Calculated properties

1. SrPtZn (space group Pnma): r2SCAN modulus of rigidity (G) 30.0 GPa, elastic modulus 79.1 GPa, Poisson ratio (ν) 0.32, density 8.86 g/cm³, bulk modulus B 72.5 GPa, universal anisotropy index A^U 0.42
2. NdNi2In (space group Pmma): r2SCAN modulus of rigidity (G) 37.8 GPa, elastic modulus 99.5 GPa, Poisson ratio (ν) 0.32, density 8.40 g/cm³, bulk modulus B 90.2 GPa, universal anisotropy index A^U 2.6